Q: What does r2SCAN give for orthorhombic B₆Nb₅ (#65)?
A: The density of states within about 0.4 eV of the Fermi level is 0.272 states/eV per atom.

Q: What does PBEsol give for orthorhombic MnNbTa (#74) (alternating spin-up and spin-down (001) planes)?
A: The density of states within about 0.4 eV of the Fermi level is 0.995 states/eV per atom, the largest spin moment on one atom is 0.791 μB and the energy relative to the ferromagnetic start is -1.26 meV per Mn atom.